- VMoCo8 (P4/m): SevenNet-0 (machine-learned potential) (remark: without LO-TO splitting) top zone-centre optical mode 262 cm⁻¹
- ordered Mg0.5Cd0.25Hg0.25Se (I-42m): PET-OMAD-S (machine-learned potential) (remark: without LO-TO splitting) top zone-centre optical mode 272 cm⁻¹
- Cr3SiP (Cmcm): SevenNet-0 (machine-learned potential) (remark: without LO-TO splitting) top zone-centre optical mode 442 cm⁻¹
- LuNb2Al4 (I4/mmm): DFT-PBEsol (remark: without LO-TO splitting) top zone-centre optical mode 398 cm⁻¹
- Ag12Ga3Au (Fmm2): PET-MAD-S 1.6 (machine-learned potential) (remark: without LO-TO splitting) top zone-centre optical mode 163 cm⁻¹
- Lu6PtIn2 (P-62m): PET-OMat-S (machine-learned potential) (remark: without LO-TO splitting) top zone-centre optical mode 122 cm⁻¹
- ordered ZnPb2I5.5Br0.5 (Pm): rVV10 (remark: without LO-TO splitting) top zone-centre optical mode 270 cm⁻¹
- TiZnAl (P63/mmc): DFT-PBEsol (remark: without LO-TO splitting) top zone-centre optical mode 356 cm⁻¹
- Au2Bi2O2SSe (P4mm): SevenNet-l3i5+D3(BJ) (machine-learned potential) (remark: without LO-TO splitting) top zone-centre optical mode 450 cm⁻¹
- Nb3Co2RuSi3 (P3m1): SevenNet-l3i5 (machine-learned potential) (remark: without LO-TO splitting) top zone-centre optical mode 349 cm⁻¹
- WMg6 (Fm-3m): PET-OMAD-S (machine-learned potential) (remark: without LO-TO splitting) top zone-centre optical mode 360 cm⁻¹
- ordered Pb2SnS0.5Te2.5 (P3m1): DFT (r2SCAN) (remark: without LO-TO splitting) top zone-centre optical mode 184 cm⁻¹
- HfMnRhGe (F-43m): BLYP (remark: without LO-TO splitting) top zone-centre optical mode 203 cm⁻¹
- InCrGaF6 (C2): PET-OMat-S (machine-learned potential) (remark: without LO-TO splitting) top zone-centre optical mode 475 cm⁻¹
- Sc3AsS3 (Cm): MACE-MPA-0 (machine-learned potential) (remark: without LO-TO splitting) top zone-centre optical mode 374 cm⁻¹
- La4In5Se13 (Pbam): DFT-PBEsol (remark: without LO-TO splitting) top zone-centre optical mode 232 cm⁻¹